Relaxed structures from a DFT study of these cases:
- a regular Si-Si bond with added H and OH near the interface of Si4O5N2 on Si(001)
- a regular Si-Si bond near the interface of Si4O5N2 on Si(001)

They can include metastable forms and reference structures, such as a clean host or a free molecule. Learned potentials proposed many of the starting structures, and made any amorphous part.

A periodic cell (H8N22O55Si154), relaxed in r2SCAN:
239
Lattice="11.5491 0 0 0 11.5491 0 -0.5436 -0.5228 28.8671" pbc="T T T"
O 10.894 7.25 0.149
H 6.415 3.59 0.247
O 0.384 11.341 0.324
O 3.292 11.315 0.325
Si 9.285 3.79 0.48
Si 10.289 11.38 0.54
Si 2.283 3.555 0.628
Si 4.933 11.243 0.629
O 5.144 6.003 0.676
Si 4.562 7.513 0.676
Si 5.195 3.374 0.983
Si 9.454 7.421 0.995
Si 2.26 7.591 1.019
Si 1.84 11.35 1.132
Si 9.535 1.773 1.8
O 5.547 8.086 1.84
Si 1.774 5.52 2.007
Si 9.541 9.546 1.98
Si 5.49 1.453 2.131
Si 1.848 1.839 2.218
Si 5.39 5.299 2.189
Si 9.298 5.468 2.177
Si 5.515 9.67 2.306
Si 1.806 9.422 2.39
Si 7.574 1.716 3.273
Si 11.346 1.866 3.388
Si 11.348 5.535 3.383
Si 7.602 9.648 3.405
Si 7.368 5.61 3.459
Si 11.327 9.443 3.527
Si 3.697 1.73 3.63
Si 3.558 5.613 3.576
Si 3.669 9.575 3.757
Si 7.484 7.616 4.73
Si 7.574 -0.066 4.83
Si 7.481 3.643 4.752
Si 11.357 3.701 4.848
Si 11.328 7.475 4.801
Si 11.35 11.453 4.773
Si 3.676 3.693 4.925
Si 3.653 7.547 4.928
Si 3.625 -0.088 5.06
Si 9.395 7.534 6.149
Si 9.47 -0.102 6.197
Si 1.72 3.683 6.239
Si 5.623 3.675 6.226
Si 9.402 3.698 6.169
Si 1.687 7.541 6.212
Si 5.619 7.559 6.203
Si 5.643 11.429 6.228
Si 1.647 -0.107 6.256
Si 9.404 5.629 7.548
Si 1.675 9.486 7.548
Si 9.435 9.484 7.518
Si 1.7 1.785 7.619
Si 5.608 1.769 7.601
Si 9.442 1.794 7.579
Si 1.724 5.627 7.587
Si 5.631 5.628 7.565
Si 5.6 9.487 7.563
Si 3.66 1.756 8.926
Si 7.521 1.764 8.949
Si 3.679 5.635 8.924
Si 11.336 5.634 8.937
Si 3.626 9.499 8.875
Si 7.525 9.496 8.916
Si 11.336 9.497 8.923
Si 11.347 1.783 8.972
Si 7.519 5.633 8.957
Si -0.192 -0.153 10.329
Si 3.641 -0.165 10.289
Si 7.51 -0.155 10.327
Si -0.191 3.701 10.306
Si 3.67 3.68 10.267
Si 7.508 3.685 10.284
Si -0.188 7.592 10.281
Si 3.643 7.601 10.26
Si 7.519 7.588 10.286
Si 9.422 3.65 11.628
Si 1.758 3.664 11.643
Si 5.584 3.69 11.636
Si 9.449 7.612 11.638
Si 5.569 7.667 11.614
Si 1.749 -0.165 11.697
Si 5.55 -0.156 11.667
Si 9.439 -0.147 11.696
Si 1.733 7.566 11.663
Si 9.468 5.62 12.85
Si 5.525 5.702 12.853
Si 5.551 1.762 13.024
Si 1.744 5.593 12.969
Si 1.734 1.762 13.067
Si 9.429 1.768 13.067
Si 1.79 9.469 13.09
Si 5.603 9.529 13.118
Si 9.436 9.5 13.085
Si 7.503 5.782 14.05
Si -0.225 5.442 14.255
Si 3.682 5.68 14.315
Si -0.195 1.716 14.448
Si 7.468 1.73 14.392
Si 3.662 1.818 14.443
Si -0.165 9.428 14.411
Si 3.701 9.465 14.535
Si 7.545 9.63 14.525
Si 7.317 3.865 15.292
Si -0.134 7.367 15.533
Si 7.52 7.554 15.601
Si -0.194 -0.225 15.82
Si 3.726 -0.094 15.824
Si -0.274 3.618 15.844
Si 3.6 3.813 15.752
Si 3.724 7.479 15.881
Si 7.616 -0.009 16.069
Si 9.056 3.861 16.754
Si 5.61 4.452 16.803
Si 9.481 7.084 16.781
Si 1.675 6.88 16.935
Si 1.739 0.179 17.035
Si 5.77 6.803 16.956
H 1.723 1.678 17.052
Si 1.694 4.372 17.076
Si 5.573 -0.036 17.316
N 9.277 5.429 17.421
Si 9.677 -0.029 17.495
O 8.291 2.761 17.785
O 1.361 7.846 18.235
O 5.354 10.111 18.209
N 5.644 1.346 18.438
O 6.027 3.96 18.351
N 9.779 7.63 18.42
O 6.275 6.97 18.516
O 9.489 10.232 18.467
O 10.226 1.123 18.564
Si 6.889 2.608 18.613
O 1.979 3.704 18.559
Si 9.701 6.004 18.954
Si 1.836 -0.057 19.369
Si 9.394 8.933 19.424
O 11.132 5.434 19.463
N 3.553 -0.107 19.62
O 3.411 8.662 19.567
Si 4.42 9.937 19.552
Si 1.802 8.371 19.693
Si 4.534 1.315 19.801
Si 7.137 7.064 19.888
N 1.039 1.483 19.967
Si 1.921 3.031 20.039
N 7.8 8.668 20.002
Si 10.861 1.32 20.066
O 7.386 2.347 20.122
N 8.487 5.928 20.135
N 1.181 9.985 20.061
N 3.481 2.518 20.583
O 1.356 7.095 20.683
O 7.556 -0.283 20.76
Si 0.447 5.693 20.82
O 10.37 9.017 20.773
O 5.413 9.705 20.808
O 10.605 -0.014 20.936
O 10.147 2.498 20.933
H 6.149 6.841 20.944
O 1.325 4.288 20.981
Si 7.02 9.765 21.04
Si 7.044 1.192 21.232
Si -0.102 10.184 21.194
N 5.364 1.144 21.35
Si 9.017 5.649 21.741
N 10.755 5.858 22.035
H 2.893 0.517 22.097
Si 3.88 1.6 22.085
O 8.615 4.163 22.242
Si 9.239 2.673 22.294
O 7.992 1.641 22.456
O 8.1 6.71 22.566
O 7.34 9.316 22.578
O 0.552 10.345 22.68
Si 7.254 7.873 23.301
O 5.663 7.479 23.359
O 10.136 2.457 23.61
O 3.964 2.028 23.657
Si 10.989 6.142 23.722
H 1.198 4.614 23.765
H 6.776 4.986 24.073
O 10.864 7.729 24.073
Si 1.022 10.892 24.162
N 0.877 5.405 24.31
O 3.225 8.169 24.302
O 2.536 -0.085 24.381
O 9.647 5.559 24.452
O 0.104 0.597 24.573
Si 4.697 7.58 24.653
Si 3.606 1.018 24.926
N 7.877 7.828 24.895
Si 10.513 1.665 24.966
N 7.027 5.149 25.043
H 7.5 3.462 25.197
N 0.877 9.504 25.152
O 4.533 6.096 25.34
Si 8.394 6.172 25.282
O 4.919 0.209 25.418
Si 10.925 8.735 25.353
Si 2.196 8.512 25.535
O 9.784 9.864 25.451
O 7.432 2.595 25.642
O 9.339 0.842 25.688
N 5.387 8.623 25.825
O 11.019 2.788 26
Si 1.392 5.519 25.963
Si 7.068 8.854 26.031
N 7.278 10.566 26.044
Si 5.679 5.253 26.134
O 3.104 1.942 26.156
O 1.82 7.065 26.161
Si 8.923 10.967 26.284
O 2.546 4.468 26.422
Si 5.892 -0.143 26.683
N 5.176 3.703 26.694
O 10.89 7.878 26.719
O 2.959 9.343 26.677
N 8.857 6.13 26.915
Si 6.614 2.731 27.023
Si 3.512 3.281 27.019
N 0.042 5.242 27.013
Si 4.448 9.042 27.193
Si -0.323 3.6 27.372
O 6.278 6.046 27.419
Si 10.462 6.472 27.413
O 6.263 1.217 27.471
O 7.47 8.375 27.536
Si 7.626 6.793 27.937
N 5.092 10.458 27.907
O 9.2 10.927 27.881
O 0.854 2.82 28.146
O 7.577 3.337 28.2
O 4.366 7.8 28.201
O 10.044 3.592 28.448
H 1.205 7.324 28.528
N 3.308 2.997 28.737

A periodic cell (H8N22O55Si154), relaxed in r2SCAN:
239
Lattice="11.5491 0 0 0 11.5491 0 -0.5436 -0.5228 28.8671" pbc="T T T"
O 10.822 7.247 0.107
O 8.065 3.113 0.319
O 0.434 11.29 0.27
O 3.323 11.301 0.337
Si 10.346 11.365 0.516
Si 5.31 3.407 0.628
Si 2.252 3.566 0.642
O 5.164 6.042 0.596
Si 4.969 11.254 0.611
Si 4.559 7.538 0.655
H 7.674 2.461 0.922
Si 9.565 3.645 0.871
Si 9.398 7.379 0.97
Si 2.266 7.572 1.028
Si 1.867 11.325 1.122
O 5.571 8.092 1.806
Si 5.593 1.544 1.995
Si 9.837 1.64 2.045
Si 5.511 5.234 2.027
Si 1.838 5.509 2.045
Si 9.559 9.517 1.95
Si 1.931 1.81 2.222
Si 9.43 5.498 2.29
Si 5.557 9.672 2.286
Si 1.84 9.407 2.396
Si 7.673 1.685 3.293
Si 7.42 5.582 3.439
Si 7.638 9.628 3.394
Si 11.46 5.549 3.467
Si 3.702 5.554 3.513
Si 11.359 9.418 3.52
Si 3.829 1.735 3.566
Si 0.015 1.774 3.58
Si 3.723 9.552 3.743
Si 7.534 7.591 4.718
Si 7.544 3.626 4.751
Si 11.406 7.482 4.843
Si 7.629 11.448 4.835
Si 3.755 3.67 4.905
Si 11.443 3.694 4.907
Si 3.744 7.503 4.884
Si -0.091 11.363 4.867
Si 3.719 -0.09 5.017
Si 9.445 7.518 6.149
Si 5.687 3.654 6.225
Si 9.46 3.684 6.181
Si 1.789 7.524 6.207
Si 5.68 7.543 6.199
Si 5.705 11.408 6.232
Si 9.527 11.424 6.212
Si 1.815 3.675 6.259
Si 1.773 11.402 6.285
Si 9.481 9.462 7.525
Si 1.769 1.766 7.622
Si 5.66 1.751 7.602
Si 9.489 1.777 7.584
Si 1.797 5.62 7.596
Si 5.685 5.612 7.561
Si 9.454 5.617 7.553
Si 1.782 9.453 7.566
Si 5.656 9.467 7.566
Si 3.717 1.742 8.934
Si -0.156 5.624 8.93
Si 3.741 5.627 8.935
Si -0.146 9.481 8.905
Si 3.702 9.477 8.904
Si 7.574 9.48 8.923
Si 7.568 1.749 8.953
Si -0.147 1.769 8.962
Si 7.566 5.621 8.959
Si -0.147 -0.168 10.316
Si 3.688 -0.176 10.297
Si 7.549 -0.167 10.329
Si -0.148 3.688 10.295
Si 3.713 3.668 10.27
Si 7.545 3.673 10.283
Si -0.142 7.583 10.274
Si 3.698 7.583 10.28
Si 7.558 7.574 10.291
Si 9.461 3.64 11.617
Si 1.794 3.655 11.637
Si 5.621 3.68 11.638
Si 9.492 7.606 11.631
Si 5.614 7.655 11.63
Si 1.786 -0.173 11.693
Si 5.588 -0.163 11.672
Si 9.481 -0.157 11.686
Si 1.771 7.557 11.662
Si 9.499 5.612 12.839
Si 5.553 5.689 12.858
Si 5.575 1.755 13.024
Si 1.768 5.583 12.963
Si 1.758 1.756 13.061
Si 9.457 1.76 13.057
Si 1.815 9.463 13.085
Si 5.63 9.525 13.121
Si 9.464 9.495 13.078
Si 7.535 5.773 14.04
Si -0.202 5.437 14.25
Si 3.7 5.673 14.31
Si -0.174 1.714 14.442
Si 7.492 1.724 14.382
Si 3.68 1.816 14.439
Si -0.143 9.426 14.406
Si 3.72 9.466 14.53
Si 7.569 9.633 14.518
Si 7.33 3.858 15.28
Si -0.126 7.364 15.525
Si 7.529 7.553 15.579
Si 3.605 3.81 15.749
Si -0.19 -0.225 15.813
Si 3.727 -0.094 15.821
Si -0.266 3.616 15.84
Si 3.724 7.479 15.867
Si 7.617 -0.006 16.064
Si 9.058 3.857 16.749
Si 5.617 4.453 16.786
Si 9.479 7.084 16.762
Si 5.767 6.806 16.923
Si 1.676 6.884 16.931
Si 1.736 0.183 17.031
H 1.729 1.682 17.044
Si 1.695 4.377 17.07
Si 5.567 -0.028 17.313
N 9.267 5.431 17.401
Si 9.67 -0.02 17.479
O 8.287 2.768 17.785
O 1.352 7.853 18.226
O 5.337 10.121 18.206
O 6.027 3.973 18.338
N 5.631 1.358 18.432
N 9.752 7.637 18.4
O 9.473 10.241 18.448
O 10.214 1.136 18.545
O 6.247 6.992 18.484
Si 6.881 2.617 18.609
O 1.962 3.717 18.558
Si 9.666 6.012 18.937
Si 1.812 -0.045 19.367
O 11.095 5.44 19.449
Si 9.361 8.941 19.4
Si 4.396 9.952 19.545
N 3.531 -0.092 19.608
O 3.385 8.678 19.567
Si 1.776 8.382 19.688
Si 4.512 1.332 19.791
Si 7.097 7.084 19.862
N 1.011 1.495 19.963
Si 1.889 3.046 20.037
N 7.766 8.686 19.979
Si 10.833 1.332 20.054
O 7.371 2.357 20.119
N 8.436 5.94 20.102
N 1.152 9.997 20.056
N 3.451 2.529 20.576
O 1.316 7.107 20.674
O 10.333 9.019 20.748
O 7.534 -0.269 20.757
Si 0.399 5.709 20.81
O 5.387 9.725 20.802
O 10.563 -0.007 20.908
O 10.121 2.505 20.932
H 6.097 6.865 20.907
O 1.279 4.302 20.975
Si 6.994 9.778 21.029
Si 7.018 1.205 21.228
Si -0.149 10.189 21.173
N 5.339 1.164 21.343
Si 8.951 5.668 21.713
N 10.684 5.895 22.002
H 2.879 0.499 22.067
Si 3.844 1.601 22.071
O 8.564 4.176 22.208
Si 9.204 2.695 22.285
O 7.96 1.657 22.46
O 8.021 6.723 22.53
O 7.309 9.325 22.565
O 0.467 10.346 22.67
O 5.574 7.526 23.312
Si 7.172 7.879 23.277
O 3.891 2.03 23.641
O 10.091 2.504 23.616
H 1.072 4.662 23.738
Si 10.884 6.198 23.687
O 10.73 7.781 24.044
H 6.861 4.686 24.065
Si 0.915 10.891 24.155
O 2.421 -0.073 24.328
N 0.765 5.466 24.273
O 3.13 8.171 24.292
O 9.557 5.579 24.41
O -0.044 0.56 24.596
Si 4.613 7.59 24.616
Si 3.5 1.008 24.891
N 7.775 7.815 24.878
Si 10.402 1.673 24.969
N 6.967 5.075 24.994
N 0.789 9.504 25.143
Si 8.29 6.157 25.241
O 4.457 6.092 25.259
Si 10.822 8.765 25.341
O 4.809 0.185 25.371
Si 2.104 8.507 25.528
O 9.713 9.924 25.475
O 9.125 0.92 25.616
N 5.3 8.633 25.793
Si 1.243 5.534 25.93
O 10.936 2.738 26.048
Si 5.577 5.192 26.034
Si 6.982 8.843 26.026
N 7.208 10.554 26.041
O 2.933 1.906 26.11
H 7.519 3.846 26.12
O 1.716 7.064 26.163
O 2.352 4.436 26.332
Si 8.828 11.027 26.285
Si 5.82 -0.123 26.622
N 4.972 3.687 26.572
O 10.795 7.884 26.69
O 2.871 9.348 26.664
Si 3.337 3.28 26.916
N 8.76 6.148 26.873
O 7.572 3.457 27.013
N -0.095 5.229 26.989
Si 4.373 9.072 27.159
O 6.261 1.249 27.292
O 6.179 6.02 27.316
Si -0.463 3.596 27.402
Si 10.352 6.479 27.373
O 7.363 8.349 27.537
Si 6.199 2.848 27.624
Si 7.514 6.751 27.898
N 5.042 10.483 27.861
O 9.186 11.038 27.884
O 0.697 2.861 28.247
O 4.317 7.849 28.191
O 9.833 3.561 28.415
H 1.17 7.269 28.547
N 3.217 3.021 28.656

A periodic cell (H8N22O55Si154, charge +1, net moment 1 μB), relaxed in r2SCAN:
239
Lattice="11.5491 0 0 0 11.5491 0 -0.5436 -0.5228 28.8671" pbc="T T T"
O 10.898 7.247 0.151
H 6.425 3.593 0.253
O 0.386 11.338 0.342
O 3.296 11.316 0.343
Si 9.287 3.79 0.472
Si 10.289 11.381 0.538
Si 2.288 3.551 0.619
Si 4.94 11.247 0.625
O 5.147 6.001 0.684
Si 4.569 7.512 0.674
Si 5.199 3.374 0.978
Si 9.456 7.418 0.988
Si 2.265 7.589 1.015
Si 1.842 11.349 1.139
Si 9.536 1.775 1.805
O 5.553 8.089 1.84
Si 1.776 5.518 2.011
Si 9.538 9.542 1.982
Si 5.498 1.456 2.137
Si 1.849 1.843 2.229
Si 5.393 5.298 2.193
Si 9.3 5.466 2.177
Si 5.52 9.667 2.314
Si 1.807 9.411 2.398
Si 7.58 1.715 3.278
Si 11.346 1.868 3.39
Si 11.349 5.53 3.38
Si 7.605 9.648 3.412
Si 7.373 5.606 3.461
Si 11.325 9.446 3.526
Si 3.702 1.727 3.63
Si 3.558 5.604 3.578
Si 3.669 9.57 3.761
Si 7.489 7.613 4.733
Si 7.579 -0.067 4.837
Si 7.486 3.643 4.758
Si 11.333 7.472 4.801
Si 11.353 11.452 4.781
Si 3.678 3.689 4.932
Si 11.359 3.702 4.855
Si 3.659 7.539 4.933
Si 3.631 11.456 5.066
Si 9.398 7.535 6.149
Si 9.473 -0.102 6.203
Si 1.723 3.681 6.242
Si 5.627 3.673 6.228
Si 9.406 3.697 6.173
Si 1.69 7.54 6.212
Si 5.625 7.557 6.205
Si 5.649 11.428 6.233
Si 1.65 -0.107 6.259
Si 9.411 5.628 7.548
Si 9.441 9.482 7.519
Si 1.706 1.784 7.624
Si 5.611 1.769 7.606
Si 9.447 1.795 7.584
Si 1.729 5.625 7.589
Si 5.632 5.626 7.566
Si 1.685 9.484 7.551
Si 5.605 9.486 7.566
Si 3.664 1.755 8.929
Si 3.683 5.636 8.925
Si 11.341 5.635 8.936
Si 3.633 9.498 8.877
Si 7.53 9.495 8.916
Si 11.34 9.496 8.923
Si 7.526 1.762 8.951
Si 11.351 1.782 8.973
Si 7.524 5.634 8.955
Si -0.184 -0.154 10.327
Si 3.648 -0.165 10.291
Si 7.516 -0.155 10.326
Si -0.183 3.701 10.303
Si 3.673 3.68 10.267
Si 7.512 3.686 10.281
Si -0.18 7.59 10.28
Si 3.649 7.599 10.26
Si 7.524 7.586 10.284
Si 9.427 3.649 11.624
Si 1.762 3.664 11.644
Si 5.589 3.69 11.634
Si 9.454 7.613 11.635
Si 5.575 7.666 11.614
Si 1.754 -0.167 11.698
Si 5.557 -0.157 11.668
Si 9.445 -0.149 11.692
Si 1.739 7.567 11.664
Si 9.475 5.62 12.845
Si 5.527 5.701 12.85
Si 5.557 1.764 13.021
Si 1.75 5.594 12.966
Si 1.741 1.761 13.064
Si 9.437 1.766 13.061
Si 1.797 9.468 13.09
Si 5.609 9.528 13.116
Si 9.443 9.5 13.081
Si 7.509 5.782 14.048
Si -0.219 5.442 14.255
Si 3.686 5.681 14.317
Si -0.189 1.714 14.447
Si 7.476 1.729 14.39
Si 3.668 1.817 14.443
Si -0.161 9.427 14.411
Si 3.708 9.466 14.536
Si 7.551 9.631 14.524
Si 7.322 3.865 15.287
Si -0.126 7.366 15.531
Si 7.526 7.555 15.597
Si 3.606 3.812 15.749
Si -0.187 -0.226 15.818
Si 3.731 -0.094 15.823
Si -0.265 3.617 15.84
Si 3.731 7.48 15.881
Si 7.623 -0.009 16.067
Si 9.061 3.859 16.755
Si 5.618 4.452 16.802
Si 9.487 7.081 16.783
Si 1.681 6.882 16.938
Si 1.745 0.178 17.037
H 1.725 1.677 17.044
Si 5.778 6.805 16.957
Si 1.702 4.372 17.078
Si 5.579 -0.036 17.318
N 9.284 5.426 17.418
Si 9.685 -0.03 17.497
O 8.296 2.758 17.778
O 1.364 7.849 18.233
O 5.36 10.11 18.204
O 6.037 3.96 18.345
N 5.649 1.347 18.435
N 9.783 7.629 18.417
O 6.285 6.969 18.513
O 9.495 10.228 18.461
O 10.233 1.123 18.56
Si 6.895 2.606 18.613
O 1.985 3.7 18.556
Si 9.706 6.002 18.955
Si 1.842 -0.058 19.374
Si 9.399 8.932 19.424
O 11.139 5.434 19.459
Si 4.427 9.936 19.55
N 3.56 -0.108 19.615
O 3.417 8.661 19.56
Si 1.808 8.371 19.693
Si 4.54 1.315 19.802
Si 7.143 7.063 19.89
N 1.045 1.481 19.965
Si 1.927 3.03 20.04
N 7.805 8.667 20
Si 10.867 1.32 20.066
O 7.394 2.345 20.119
N 8.492 5.926 20.134
N 1.187 9.985 20.062
N 3.488 2.517 20.582
O 1.362 7.094 20.679
O 7.563 -0.284 20.757
Si 0.453 5.692 20.819
O 10.376 9.015 20.769
O 5.419 9.704 20.804
O 10.609 -0.016 20.932
O 10.153 2.498 20.93
H 6.151 6.84 20.942
O 1.331 4.287 20.977
Si 7.025 9.764 21.039
Si 7.051 1.191 21.231
Si -0.098 10.182 21.194
N 5.371 1.144 21.348
Si 9.022 5.647 21.741
N 10.761 5.857 22.034
H 2.9 0.516 22.096
Si 3.888 1.599 22.085
O 8.62 4.162 22.241
Si 9.245 2.673 22.293
O 7.999 1.64 22.455
O 8.105 6.709 22.566
O 7.345 9.315 22.578
O 0.553 10.343 22.681
Si 7.258 7.872 23.299
O 5.667 7.478 23.359
O 10.144 2.455 23.608
O 3.971 2.025 23.658
Si 10.995 6.14 23.721
H 1.214 4.621 23.762
H 6.78 4.982 24.073
O 10.867 7.726 24.075
Si 1.026 10.89 24.162
N 0.882 5.404 24.311
O 3.229 8.169 24.305
O 2.541 -0.09 24.38
O 9.653 5.555 24.453
O 0.11 0.596 24.578
Si 4.701 7.58 24.652
Si 3.61 1.013 24.922
N 7.88 7.826 24.895
Si 10.517 1.663 24.962
N 7.031 5.146 25.042
H 7.505 3.456 25.19
N 0.881 9.503 25.154
O 4.536 6.097 25.342
Si 8.399 6.17 25.278
O 4.922 0.205 25.421
Si 10.929 8.733 25.353
Si 2.199 8.511 25.537
O 9.787 9.861 25.455
O 7.438 2.59 25.638
O 9.343 0.841 25.687
N 5.391 8.623 25.826
O 11.017 2.787 26.001
Si 1.397 5.519 25.962
Si 7.073 8.852 26.03
N 7.283 10.565 26.049
Si 5.683 5.253 26.131
O 3.109 1.937 26.156
O 1.825 7.064 26.167
Si 8.928 10.967 26.28
O 2.549 4.467 26.427
Si 5.897 -0.144 26.681
N 5.181 3.702 26.694
O 10.894 7.878 26.723
O 2.96 9.341 26.683
N 8.861 6.127 26.914
Si 6.618 2.728 27.015
Si 3.517 3.278 27.009
N 0.048 5.241 27.016
Si 4.452 9.041 27.191
Si -0.321 3.599 27.368
O 6.279 6.042 27.422
Si 10.466 6.471 27.411
O 6.265 1.217 27.473
O 7.473 8.374 27.538
Si 7.629 6.791 27.93
N 5.095 10.458 27.91
O 9.207 10.932 27.882
O 0.854 2.815 28.146
O 7.579 3.333 28.199
O 4.372 7.802 28.206
O 10.052 3.59 28.455
H 1.205 7.327 28.528
N 3.313 2.992 28.736

A periodic cell (H8N22O55Si154, charge +2), relaxed in r2SCAN:
239
Lattice="11.5491 0 0 0 11.5491 0 -0.5436 -0.5228 28.8671" pbc="T T T"
O 10.888 7.215 0.15
O 0.399 11.348 0.291
O 3.303 11.326 0.329
Si 10.304 11.396 0.497
Si 9.193 3.755 0.613
O 5.229 6.038 0.57
Si 4.935 11.188 0.604
Si 2.164 3.559 0.683
Si 4.48 7.577 0.684
Si 9.471 7.423 1.018
Si 2.19 7.575 1.01
Si 5.017 3.306 1.112
Si 1.84 11.351 1.114
Si 9.597 1.748 1.843
O 5.496 8.038 1.861
Si 1.77 5.521 2.04
Si 9.564 9.563 1.957
Si 5.647 1.392 2.056
Si 1.844 1.825 2.236
Si 5.504 5.281 2.185
Si 9.37 5.48 2.219
Si 5.529 9.642 2.318
Si 1.813 9.43 2.384
Si 7.656 1.707 3.312
Si 11.376 1.854 3.442
Si 11.383 5.551 3.448
Si 7.63 9.638 3.39
Si 3.765 1.807 3.548
Si 3.608 5.628 3.537
Si 7.45 5.608 3.497
Si 11.338 9.452 3.526
Si 3.682 9.588 3.748
Si 7.507 7.628 4.746
Si 7.512 3.633 4.78
Si 11.355 7.5 4.825
Si 11.38 11.445 4.797
Si 7.603 11.459 4.841
Si 3.731 3.72 4.913
Si 11.39 3.701 4.88
Si 3.698 7.562 4.917
Si 3.692 -0.047 5.011
Si 1.708 -0.076 6.232
Si 5.675 -0.112 6.231
Si 9.499 -0.109 6.212
Si 1.766 3.697 6.241
Si 5.655 3.682 6.244
Si 9.437 3.7 6.196
Si 1.728 7.544 6.209
Si 9.421 7.537 6.166
Si 5.646 7.566 6.215
Si 1.739 9.504 7.529
Si 9.458 9.485 7.534
Si 1.742 1.796 7.62
Si 5.633 1.771 7.612
Si 9.464 1.789 7.592
Si 1.76 5.636 7.594
Si 5.657 5.635 7.578
Si 9.428 5.634 7.565
Si 5.621 9.495 7.571
Si 3.688 1.758 8.939
Si 3.706 5.64 8.937
Si 11.368 5.637 8.942
Si -0.168 9.506 8.907
Si 3.658 9.503 8.891
Si 7.547 9.501 8.926
Si -0.169 1.787 8.969
Si 7.545 1.765 8.961
Si 7.543 5.637 8.972
Si -0.162 -0.15 10.326
Si 3.665 -0.162 10.302
Si 7.53 -0.152 10.338
Si -0.165 3.701 10.308
Si 3.693 3.682 10.278
Si 7.528 3.687 10.294
Si -0.154 7.6 10.277
Si 3.669 7.603 10.273
Si 7.538 7.593 10.296
Si 9.445 3.649 11.63
Si 5.604 3.69 11.647
Si 9.476 7.619 11.634
Si 5.591 7.667 11.628
Si 1.77 -0.165 11.705
Si 5.571 -0.155 11.679
Si 9.465 -0.148 11.695
Si 1.778 3.663 11.65
Si 1.756 7.566 11.672
Si 9.489 5.623 12.848
Si 5.542 5.7 12.864
Si 5.567 1.762 13.033
Si 1.759 5.591 12.976
Si 1.75 1.761 13.075
Si 9.449 1.766 13.07
Si 1.808 9.468 13.097
Si 5.62 9.529 13.129
Si 9.455 9.501 13.088
Si 7.524 5.78 14.053
Si -0.211 5.437 14.261
Si 3.695 5.677 14.323
Si 7.485 1.726 14.395
Si -0.149 9.423 14.415
Si -0.18 1.711 14.455
Si 3.677 1.816 14.451
Si 3.716 9.464 14.544
Si 7.561 9.63 14.53
Si 7.331 3.86 15.296
Si -0.125 7.362 15.538
Si 7.529 7.552 15.603
Si -0.186 -0.233 15.824
Si 3.735 -0.095 15.831
Si 3.611 3.809 15.76
Si -0.265 3.612 15.852
Si 3.729 7.476 15.887
Si 7.622 -0.011 16.075
Si 9.063 3.85 16.766
Si 5.622 4.445 16.809
Si 9.485 7.078 16.783
Si 1.68 6.871 16.941
Si 1.745 0.177 17.038
Si 5.774 6.798 16.954
H 1.729 1.676 17.054
Si 1.703 4.366 17.083
Si 5.577 -0.04 17.327
N 9.28 5.423 17.422
Si 9.679 -0.04 17.495
O 8.298 2.755 17.801
O 1.354 7.827 18.244
O 5.351 10.105 18.214
O 6.035 3.953 18.356
N 9.77 7.625 18.424
N 5.648 1.337 18.458
O 6.268 6.97 18.516
O 9.475 10.227 18.471
O 10.232 1.108 18.563
Si 6.894 2.6 18.629
O 1.982 3.703 18.569
Si 9.695 5.999 18.955
Si 1.835 -0.062 19.372
Si 9.384 8.928 19.427
O 11.121 5.426 19.472
N 3.55 -0.113 19.633
O 3.403 8.653 19.569
Si 4.411 9.929 19.552
Si 1.795 8.36 19.697
Si 4.533 1.307 19.816
Si 7.128 7.059 19.885
N 1.038 1.476 19.971
Si 1.916 3.025 20.046
N 7.793 8.66 20.015
Si 10.862 1.31 20.063
O 7.385 2.332 20.142
N 8.476 5.922 20.135
N 1.174 9.978 20.06
N 3.475 2.51 20.601
O 1.341 7.09 20.697
O 7.549 -0.3 20.8
Si 0.44 5.683 20.823
O 10.358 9.01 20.777
O 5.397 9.694 20.814
O 10.139 2.491 20.92
H 6.145 6.836 20.948
O 10.609 -0.015 20.953
O 1.318 4.28 20.993
Si 7 9.749 21.047
Si -0.109 10.171 21.188
Si 7.037 1.181 21.253
N 5.357 1.139 21.378
Si 9.001 5.623 21.73
N 10.737 5.831 22.043
H 2.882 0.504 22.119
Si 3.864 1.592 22.094
O 8.602 4.144 22.247
Si 9.238 2.66 22.28
O 7.992 1.631 22.479
O 8.083 6.661 22.598
O 7.283 9.272 22.593
O 0.545 10.301 22.685
Si 7.212 7.824 23.288
O 5.628 7.384 23.375
O 10.162 2.456 23.589
O 3.924 2.018 23.682
Si 10.956 6.093 23.725
H 1.202 4.599 23.75
H 6.761 4.898 24.123
O 10.822 7.678 24.089
Si 1.004 10.841 24.161
N 0.83 5.338 24.333
O 3.175 8.068 24.328
O 2.517 -0.132 24.411
O 9.622 5.515 24.488
O 0.077 0.535 24.589
Si 4.661 7.516 24.657
Si 3.574 0.989 24.926
Si 10.486 1.619 24.924
N 7.829 7.795 24.897
N 7.006 5.099 25.089
N 0.849 9.45 25.157
Si 8.369 6.16 25.276
Si 10.89 8.698 25.35
O 4.911 0.216 25.424
O 4.516 6.049 25.417
O 9.239 0.809 25.544
Si 2.14 8.43 25.549
O 9.748 9.824 25.461
H 7.649 3.628 25.612
N 5.346 8.591 25.804
O 10.997 2.684 26.024
Si 1.315 5.445 25.984
Si 7.025 8.831 26.018
N 7.247 10.539 26.062
O 3.075 1.89 26.193
O 7.722 2.853 26.217
Si 5.659 5.181 26.159
O 1.759 6.989 26.198
Si 8.895 10.963 26.242
O 2.484 4.414 26.484
Si 5.868 -0.16 26.684
O 10.852 7.848 26.728
O 2.906 9.261 26.699
N 5.138 3.661 26.806
N 8.803 6.124 26.924
Si 3.452 3.227 27.041
N -0.056 5.171 27.02
Si 4.414 9.015 27.163
Si 6.565 2.738 27.304
Si -0.501 3.542 27.374
Si 10.419 6.445 27.409
O 6.213 1.183 27.526
O 7.367 8.332 27.54
O 6.255 5.903 27.555
O 9.207 10.996 27.843
N 5.061 10.421 27.884
Si 7.624 6.786 27.969
O 4.379 7.776 28.201
O 0.646 2.836 28.277
O 9.704 3.501 28.269
H 1.198 7.292 28.496
H 5.413 5.545 28.691
N 3.239 2.976 28.786
O 7.122 3.241 28.785
